DFT results

[r²SCAN] Cd4CaF10 in No. 139: nearest-neighbour Cd–F distance = 2.33 Å, nearest-neighbour Ca–F distance = 2.34 Å
[r²SCAN] BiPd12Sc3 in No. 123: 3d-projected electron count per Sc site in the occupied bands = 1.7, normalized first moment of the occupied Sc 3d projected density of states about EF = -2.60 eV, 4d-projected electron count per Pd site in the occupied bands = 9.3, normalized first moment of the occupied Pd 4d projected density of states about EF = -2.74 eV, 6s-projected electron count per Bi site in the occupied bands = 1.7, normalized first moment of the occupied Bi 6s projected density of states about EF = -11.32 eV
[r²SCAN] Ir2Y5Sb in No. 140: ε″ (interband, 0.5 eV) = 52, ε″ (interband, 0.75 eV) = 43, ε″ (interband, 1 eV) = 28, ε″ (interband, 1.25 eV) = 23, ε″ (interband, 1.5 eV) = 21, ε″ (interband, 2 eV) = 16
[r²SCAN] In5Pd4Rh in No. 123: real part of the relative permittivity at 633 nm = -4.0, optical dielectric constant (imaginary part, 633 nm) = 6.4
[r²SCAN] Li3Ca2PtO6 in C2/m: Curie temperature TC = 31 K, mean-field estimate of the ordering temperature = 40 K, ΘCW = 40 K, width of the magnon spectrum = 36 meV
[r²SCAN] ZnNb2Hf2 in No. 139: E_f = -0.1 eV per atom
[r²SCAN] Ir2GaAl in Fm-3m: nearest-neighbour Ir–Al distance = 2.61 Å, nearest-neighbour Ir–Ga distance = 2.61 Å
[r2SCAN+U+rVV10] Mn2SrK3Cl9 in No. 164: electron effective mass in the ab plane = 1.1 m₀, effective electron mass in the c direction = 1.0 m₀